compound & case & method & remark & result \\
\hline
amorphous phase of In-Ga-Zn-O with 2:1:1 cation stoichiometry & O atom (neighbours Ga at 1.87 Å (which has 4 O), Zn at 1.96 Å (4 O), In at 2.20 Å (5 O); H at 2.24 Å; 2.24 Å from the defect) at an O vacancy holding two H (charge +1; as two H on metals; the missing O was bonded to 1 In, 1 Ga and 1 Zn; nearest metals Zn at 1.7 Å, Ga at 2.0 Å, In at 2.3 Å, Ga at 2.8 Å and Zn at 3.6 Å) & r²SCAN & a learned potential made the glass; the structure isn't a minimum in HSE06; this form is never the stable one in HSE06 & net s spin on the atom (in its PAW sphere) 0.003 electrons; net p spin on the atom (in its PAW sphere) 0.091 electrons \\
glassy InGaZnO₄ & O atom (neighbours Ga at 1.87 Å (which has 4 O), Zn at 1.88 Å (4 O), Zn at 1.92 Å (3 O); 2.94 Å from the defect) at an O vacancy (charge +1; the missing O was bonded to 3 In and 1 Zn; nearest metals In at 1.8 Å, Zn at 1.9 Å, In at 2.5 Å, In at 2.6 Å and Ga at 3.5 Å) & r²SCAN & a learned potential made the glass; this form is never the stable one in HSE06 & net s spin on the atom (in its PAW sphere) 0.006 electrons; net p spin on the atom (in its PAW sphere) 0.052 electrons \\
amorphous phase of In-Ga-Zn-O with 5:1:6 cation stoichiometry & O atom (neighbours In at 2.07 Å (which has 3 O), Zn at 2.08 Å (4 O), Zn at 2.12 Å (4 O), In at 2.22 Å (6 O); 3.11 Å from the defect) at an O vacancy (charge +1; the missing O was bonded to 1 In and 3 Zn; nearest metals In at 1.6 Å, Zn at 2.0 Å, Zn at 2.2 Å, Zn at 2.6 Å and Zn at 3.0 Å) & LAK on r²SCAN geometries & a learned potential made the glass; this form is never the stable one in HSE06 & net s spin on the atom (in its PAW sphere) 0.006 electrons; net p spin on the atom (in its PAW sphere) 0.085 electrons \\
amorphous In-Ga-Zn oxide (In:Ga:Zn = 1:1:2) & O atom (neighbours Ga at 1.82 Å (which has 4 O), Ga at 1.86 Å (3 O), Zn at 1.97 Å (4 O); 3.42 Å from the defect) at an O vacancy holding one H (charge 0; as H on metal; the missing O was bonded to 2 Ga and 1 Zn; nearest metals Ga at 1.9 Å, Zn at 2.5 Å, Ga at 2.7 Å, Zn at 3.1 Å and Zn at 3.2 Å) & LAK on r²SCAN geometries & a learned potential made the glass; this form is never the stable one in HSE06 & net s spin on the atom (in its PAW sphere) 0.008 electrons; net p spin on the atom (in its PAW sphere) 0.065 electrons \\
amorphous phase of In-Ga-Zn-O with 1:3:6 cation stoichiometry & O atom (neighbours Ga at 1.86 Å (which has 3 O), Zn at 1.89 Å (4 O), In at 2.11 Å (5 O); 2.93 Å from the defect) at an O vacancy (charge +1; the missing O was bonded to 1 Ga and 3 Zn; nearest metals Ga at 1.7 Å, Zn at 2.1 Å, Zn at 2.4 Å, Zn at 2.7 Å and Zn at 3.3 Å) & HSE06 on r²SCAN geometries & a learned potential made the glass; this form is never the stable one in HSE06 & net s spin on the atom (in its PAW sphere) 0.008 electrons; net p spin on the atom (in its PAW sphere) 0.035 electrons \\
glassy Ga₂O₃ & Ga atom (neighbours O at 1.82, 1.82, 1.89 and 1.92 Å; nearest metal Ga at 2.87 Å; 3.89 Å from the defect) at an O vacancy (charge +1; the missing O was bonded to 3 Ga; nearest metals Ga at 1.9 Å, Ga at 2.0 Å, Ga at 2.2 Å, Ga at 3.1 Å and Ga at 3.3 Å) & r²SCAN & a learned potential made the glass; this form is never the stable one in HSE06 & net s spin on the atom (in its PAW sphere) 0.004 electrons; net p spin on the atom (in its PAW sphere) 0.003 electrons; net d spin on the atom (in its PAW sphere) 0.001 electrons \\
amorphous Ga-Zn-O with Ga:Zn = 5:1 & O atom (neighbours Ga at 1.84 Å (which has 3 O), Ga at 1.85 Å (4 O), Zn at 2.05 Å (5 O); 3.24 Å from the defect) at an O vacancy (charge +1; the missing O was bonded to 2 Ga and 1 Zn; nearest metals Ga at 1.8 Å, Zn at 2.0 Å, Ga at 2.7 Å, Ga at 3.2 Å and Ga at 3.7 Å) & LAK on r²SCAN geometries & a learned potential made the glass; this form is never the stable one in HSE06 & net s spin on the atom (in its PAW sphere) 0.004 electrons; net p spin on the atom (in its PAW sphere) 0.045 electrons \\
amorphous Ga-Zn oxide (Ga:Zn = 1:1) & Ga atom (neighbours O at 1.79, 1.85 and 1.87 Å; nearest metal Ga at 2.60 Å; 1.61 Å from the defect) with the most spin in its sphere at an O vacancy (charge +1; the missing O was bonded to 3 Ga; nearest metals Ga at 1.6 Å, Ga at 1.9 Å, Ga at 2.7 Å, Zn at 3.2 Å and Zn at 3.2 Å) & LAK on r²SCAN geometries & a learned potential made the glass; this form is never the stable one in HSE06 & net s spin on the atom (in its PAW sphere) 0.053 electrons; net p spin on the atom (in its PAW sphere) 0.095 electrons; net d spin on the atom (in its PAW sphere) 0.017 electrons \\